{"formula": "Mo3P2", "sg": "P4/mbm, tetragonal", "xc": "GGA-PBEsol", "lowest optical phonon at the zone centre (negative if imaginary) [cm⁻¹]": -71.68, "reflectance at 589 nm [%]": 66.49, "refractive index at 589 nm": 2.600, "extinction coefficient at 589 nm": 4.251, "refractive index at 193 nm": 2.307, "extinction coefficient at 193 nm": 2.495}
{"formula": "4H-Ge", "sg": "P63/mmc", "case": "+1.5% shear strain between [0001] and [11-20]", "xc": "r²SCAN", "lowest optical phonon at the zone centre (negative if imaginary) [cm⁻¹]": 50.50}
{"formula": "Ca2LaPb3PdPt2", "sg": "Amm2, orthorhombic", "xc": "PET-OMat-S (machine-learned potential)", "lowest optical phonon at the zone centre (negative if imaginary) [cm⁻¹]": 58.85}
{"formula": "As2Ba2Mg", "sg": "Ibam, orthorhombic", "xc": "PET-OMAD-S (machine-learned potential)", "lowest optical phonon at the zone centre (negative if imaginary) [cm⁻¹]": 57.75}
{"formula": "C6H4BCl3N2Se", "sg": "C2/m", "xc": "r2SCAN+D3(BJ)", "lowest optical phonon at the zone centre (negative if imaginary) [cm⁻¹]": 51.89}
{"formula": "AlCoNi5", "sg": "I4mm, tetragonal", "xc": "EAM (force field)", "remark": "doubtful: it relaxed to a cell whose proportions differ from the given one's by over 8%", "lowest optical phonon at the zone centre (negative if imaginary) [cm⁻¹]": 74.07}
{"formula": "AgCSc2Sn", "sg": "P4/mmm, tetragonal", "xc": "GGA-PBEsol", "lowest optical phonon at the zone centre (negative if imaginary) [cm⁻¹]": 53.42}
{"formula": "Ta6Te", "sg": "C2/c, monoclinic", "xc": "GGA-PBEsol", "lowest optical phonon at the zone centre (negative if imaginary) [cm⁻¹]": 41.84}
{"formula": "C12H30I4N2", "sg": "C2/m, monoclinic", "xc": "GGA-PBEsol", "lowest optical phonon at the zone centre (negative if imaginary) [cm⁻¹]": 27.22, "mean electronic relative permittivity": 3.397, "long-wavelength refractive index (mean over directions)": 1.843}
{"formula": "Hf3VN", "sg": "Pm-3m", "xc": "PET-OMat-S (machine-learned potential)", "lowest optical phonon at the zone centre (negative if imaginary) [cm⁻¹]": 114.2}
{"formula": "Co2P2Zr", "sg": "I4/mmm, tetragonal", "xc": "MACE-MPA-0 (machine-learned potential)", "lowest optical phonon at the zone centre (negative if imaginary) [cm⁻¹]": 112.2}
{"formula": "AlLiNi2", "sg": "P4/mmm, tetragonal", "xc": "GGA-PBEsol", "lowest optical phonon at the zone centre (negative if imaginary) [cm⁻¹]": 186.1}